DFT results

Within r2SCAN+rVV10 shifted to the HSE06 gap, Sn₂GeI₆ (#162) is found to have a zero-frequency electronic refractive index of 2.67, an ε∞ of 7.16, a n at 589 nm of 2.98, a zero-frequency electronic birefringence Δn(0) of 0.093, an optical birefringence at 589 nm of 0.149 and a photon energy at which the direct absorption coefficient reaches 1 μm⁻¹ of 2.65 eV.

(H3O)2H2P2O6 (Pccn) was studied in r2SCAN+rVV10 shifted to the HSE06 gap, where its zero-frequency electronic refractive index equals 1.55, its ε∞ equals 2.40, its n at 589 nm equals 1.56, its zero-frequency electronic birefringence Δn(0) equals 0.019, its optical birefringence at 589 nm equals 0.018 and its reciprocal dispersive power equals 68.

Within r2SCAN+rVV10 shifted to the HSE06 gap, Na3GdBr6 (P21/c) is found to have a zero-frequency electronic refractive index of 1.74, an ε∞ of 3.02, a n at 589 nm of 1.76, a zero-frequency electronic birefringence Δn(0) of 0.008, an optical birefringence at 589 nm of 0.009 and a reciprocal dispersive power of 40.

LaCe2UO8 (Pmmm) was studied in r2SCAN+U shifted to the HSE06 gap, where its zero-frequency electronic refractive index equals 2.30, its ε∞ equals 5.31, its n at 589 nm equals 2.47, its zero-frequency electronic birefringence Δn(0) equals 0.151, its optical birefringence at 589 nm equals 0.165 and its photon energy at which the direct absorption coefficient reaches 1 μm⁻¹ equals 2.31 eV.

Within r2SCAN+rVV10 shifted to the HSE06 gap, C₈H₁₁FN₆O₇ (#9) is found to have a zero-frequency electronic refractive index of 1.76, an ε∞ of 3.11, a n at 589 nm of 1.81, a zero-frequency electronic birefringence Δn(0) of 0.435, an optical birefringence at 589 nm of 0.493 and a reciprocal dispersive power of 19.

Within r2SCAN shifted to the HSE06 gap with spin–orbit coupling, SnBi₂S₄ (#62) is found to have a zero-frequency electronic refractive index of 4.02, an ε∞ of 16.2, a n at 589 nm of 4.54, a zero-frequency electronic birefringence Δn(0) of 0.396, an optical birefringence at 589 nm of 0.491 and a photon energy at which the direct absorption coefficient reaches 1 μm⁻¹ of 0.92 eV.

CuCsIBr₆ (#1) was studied in r2SCAN+rVV10 shifted to the HSE06 gap, where its zero-frequency electronic refractive index equals 2.23, its ε∞ equals 4.95, its n at 589 nm equals 2.66, its zero-frequency electronic birefringence Δn(0) equals 0.759, its optical birefringence at 589 nm equals 1.109 and its photon energy at which the direct absorption coefficient reaches 1 μm⁻¹ equals 2.07 eV.

C₁₆H₁₃N₃O₃ (#146) was studied in r2SCAN+rVV10 shifted to the HSE06 gap, where its zero-frequency electronic refractive index equals 1.79, its ε∞ equals 3.19, its n at 589 nm equals 1.85, its zero-frequency electronic birefringence Δn(0) equals 0.012, its optical birefringence at 589 nm equals 0.018 and its reciprocal dispersive power equals 17.

CaKSbI₆ (#149) was studied in r2SCAN shifted to the HSE06 gap with spin–orbit coupling, where its zero-frequency electronic refractive index equals 2.20, its ε∞ equals 4.86, its n at 589 nm equals 2.43, its zero-frequency electronic birefringence Δn(0) equals 0.026, its optical birefringence at 589 nm equals 0.050 and its reciprocal dispersive power equals 5.3.

Within r2SCAN+U+rVV10 shifted to the HSE06 gap, Mn₃CaCl₈ (#166) is found to have a zero-frequency electronic refractive index of 1.78, an ε∞ of 3.17, a n at 589 nm of 1.81, a zero-frequency electronic birefringence Δn(0) of 0.044, an optical birefringence at 589 nm of 0.047 and a reciprocal dispersive power of 42.

Within r2SCAN shifted to the HSE06 gap, CaNa₂AsF (#123) is found to have a zero-frequency electronic refractive index of 2.46, an ε∞ of 6.07, a n at 589 nm of 3.11, a zero-frequency electronic birefringence Δn(0) of 0.270, an optical birefringence at 589 nm of 0.819 and a photon energy at which the direct absorption coefficient reaches 1 μm⁻¹ of 2.00 eV.

Within r2SCAN+rVV10 shifted to the HSE06 gap, CeAuBr6 (C2/m) is found to have a zero-frequency electronic refractive index of 2.48, an ε∞ of 6.14, a n at 589 nm of 2.29, a zero-frequency electronic birefringence Δn(0) of 0.726, an optical birefringence at 589 nm of 0.491 and a photon energy at which the direct absorption coefficient reaches 1 μm⁻¹ of 1.17 eV.

SrCuCmSe3 (Cmcm) was studied in r2SCAN+rVV10 shifted to the HSE06 gap, where its zero-frequency electronic refractive index equals 2.63, its ε∞ equals 6.94, its n at 589 nm equals 2.88, its zero-frequency electronic birefringence Δn(0) equals 0.090, its optical birefringence at 589 nm equals 0.120 and its photon energy at which the direct absorption coefficient reaches 1 μm⁻¹ equals 2.61 eV.

CuSO4 (Pnma) was studied in r2SCAN shifted to the HSE06 gap, where its zero-frequency electronic refractive index equals 1.77, its ε∞ equals 3.14, its n at 589 nm equals 1.81, its zero-frequency electronic birefringence Δn(0) equals 0.036, its optical birefringence at 589 nm equals 0.042 and its reciprocal dispersive power equals 25. Experimentally, it has a refractive index of 1.733 (chalcocyanite, at 589 nm).

Within r2SCAN+rVV10 shifted to the HSE06 gap, As₂Se₃ (#2) is found to have a zero-frequency electronic refractive index of 2.84, an ε∞ of 8.04, a n at 589 nm of 3.23, a zero-frequency electronic birefringence Δn(0) of 0.154, an optical birefringence at 589 nm of 0.216 and a photon energy at which the direct absorption coefficient reaches 1 μm⁻¹ of 2.28 eV. In experiments on As2Se3 (amorphous, vitreous), the refractive index is 2.77 (at 8000 nm, interference fringes). In experiments on As2Se3 (phase not stated), the electronic permittivity is 10.5 (along a, 300 K).

Al₄Y₄O₁₁ (#1) was studied in r2SCAN shifted to the HSE06 gap, where its zero-frequency electronic refractive index equals 2.11, its ε∞ equals 4.44, its n at 589 nm equals 2.21, its zero-frequency electronic birefringence Δn(0) equals 0.107, its optical birefringence at 589 nm equals 0.180 and its reciprocal dispersive power equals 11.